crystal; symmetry; system; functional; remark; result
GeSi3Sn6; P1, #1; neutral Si monovacancy (VSi) (next to 1 Ge and 3 Si), calculated in a cell of 30 atoms; HISS; doubtful: a label or description may not fit the structure that was computed; density of states within about 0.4 eV of the Fermi level 0.195 states/eV per atom
WRu5 intermetallic; P-62m, #189; (10-10) surface, film 16.3 angstroms in thickness; HSE06 hybrid DFT; -; density of states within about 0.2 eV of the Fermi level 0.773 states/eV per atom
CrGeO4; I4_1md, #109; neutral Ge on the Cr site (GeCr), 36-atom supercell, referenced to the pure elements; DFT (PBEsol); -; formation energy 0.7 eV
BrHIY; P6_3mc, #186; nanosheet, layer number N = 1; DFT-LDA; -; computed band gap 3.3 eV
Mo3Na2O16Te3; C2, #5; neutral interstitial Li atom (Li_i), calculated in a cell of 24 atoms; r²SCAN+rVV10; doubtful: the result may have an error that comes from the set-up or the analysis; largest spin moment on one atom 0.392 μB
β-HNSr; -; (0 1 0) surface, film 9.7 angstroms in thickness; vdW-DF-cx; -; ionization potential 3.0 eV
strontium cadmium antimonide (Sr2CdSb2); Cmc2_1, #36; (0 1 0) surface, film 8.8 angstroms in thickness; HSE06 hybrid DFT; -; electron affinity 2.1 eV
Ti3Nb2W2N7; P3m1; Hf substituting for W (site 2 of 2), 25% Hf; r²SCAN+D3(BJ)-ATM+SOC; -; density of states within about 0.4 eV of the Fermi level 0.425 states/eV per atom
titanium platinum telluride (Ti6PtTe2); P-62m, #189; -; r2SCAN meta-GGA; -; "lattice constant a 7.251 Å; lattice constant c 3.572 Å"
Li4SSe4Si2Te; Cm, #8; -; AK13; -; "mean electronic relative permittivity 4.308; long-wavelength refractive index (mean over directions) 2.075"
rubidium lithium tin chloride (RbLiSnCl6); P312, #149; (11-20) surface, film 13.0 angstroms in thickness; HSE12; -; ionization potential 7.7 eV
Sr3V2O8; R-3m; -; vdW-DF3-opt2; -; mean electron effective mass 1.97 electron masses
Co5CuGa4; P4/mmm; -; DFT (PBEsol); without LO-TO splitting; highest zone-center phonon frequency 276 cm⁻¹
ScAuSi; P-6m2; neutral O interstitial, 24-atom cell; r²SCAN-L; doubtful: the average over energy may be far from the value at the Fermi level itself, and can even change the other way; density of states within about 0.4 eV of the Fermi level 0.422 states/eV per atom
VPdNi4; F-43m; Au substituting for Pd, 1 in 4; HSE06 hybrid DFT; -; substitution energy 0.4 eV
WRhPt intermetallic; I4mm, #107; -; mTASK; -; computed band gap 0.0 eV
Sc3CuAl2 intermetallic; P4/mmm, #123; -; HSE06 hybrid DFT; -; "elastic constant C33 110.7 GPa; elastic constant C44 81.48 GPa; Poisson's ratio (Hill average) 0.240; longitudinal speed of sound in a polycrystal 6.425 km/s; transverse speed of sound in a polycrystal 3.757 km/s; elastic Debye temperature 466.9 K"
Al2As5Ga3InP; Cm, #8; -; WC; -; formation energy -0.4 eV per atom
Se2Te2TiZr; -; neutral Te on the Se site (TeSe) in a sheet, calculated in a cell of 36 atoms; HSE06 hybrid DFT; -; computed gap between filled and empty levels 0.017 eV
lead oxide (PbO); I4/m, #87; neutral O monovacancy (VO), 24-atom supercell, Pb-rich conditions; rev-vdW-DF2; -; formation energy 0.9 eV
Pb3SSe2; C2/c; neutral Se-on-Pb antisite (site 2 of 2), 36-atom cell; HSE06 hybrid DFT; -; "computed widest gap near the Fermi level 0.778 eV; computed gap between filled and empty levels 0.778 eV"
potassium cadmium chloride (K2CdCl4); C2/m, #12; (1 0 0) surface, film 17.2 angstroms in thickness; HSE06 hybrid DFT; -; electron affinity 1.9 eV
WSTe; F-43m; Br substituting for S, 1 in 16; DFT-LDA; doubtful: it includes the strain energy of another functional's geometry; substitution energy 0.7 eV
BrI3O2Y4; Cm, #8; -; rev-vdW-DF2; -; formation energy -2.3 eV per atom